Calculated properties

Ga2TeSe in P-3m1, sheet, 3 layers / PBE+D3(BJ) / cleavage energy E_cl: 0.34 J/m^2
Si2AsP in Cm, sheet, 1 layer / PBE+D3(BJ) (remark: doubtful) / cleavage energy E_cl: 0.40 J/m^2
TiPS3 in R-3, sheet, 2 layers / r2SCAN (remark: doubtful: it includes the strain energy of another functional's geometry) / cleavage energy E_cl: -0.03 J/m^2
trigonal ordered Hf0.25Zr0.75Se2 in P-3m1, freestanding sheet, 2 layers thick / PET-OMAD-S+D3(BJ) (machine-learned potential) / cleavage energy E_cl: 0.78 J/m^2
monoclinic Sn3S2Se4 in Cm, freestanding sheet, 1L / LDA / cleavage energy E_cl: 0.22 J/m^2
rhombohedral manganese bismuth telluride MnBi2Te4 in R-3m, freestanding sheet, 1L / PBE+D3(BJ) / cleavage energy E_cl: 0.45 J/m^2
rhombohedral ordered GaSe0.5S0.5 in R3m, freestanding sheet, 2 layers thick / PBE+D3(BJ) / cleavage energy E_cl: 0.31 J/m^2
MoSeTe in P63mc, sheet, 4 layers / PET-OMat-S+D3(BJ) (machine-learned potential) / cleavage energy E_cl: 0.62 J/m^2
trigonal ZrPCl in P3m1, freestanding sheet, 2 layers thick / PET-OMAD-S+D3(BJ) (machine-learned potential) / cleavage energy E_cl: 0.61 J/m^2
monoclinic SnPtSSe3 in Pm, freestanding sheet, 2 layers thick / PBE+D3(BJ) / cleavage energy E_cl: 0.51 J/m^2
rhombohedral GeSb2Se2Te2 in R3m, freestanding sheet, 1L / LDA / cleavage energy E_cl: 0.33 J/m^2
monoclinic Hf2ZrSe3Te3 in Cm, freestanding sheet, 1L / PBE+D3(BJ) / cleavage energy E_cl: 0.47 J/m^2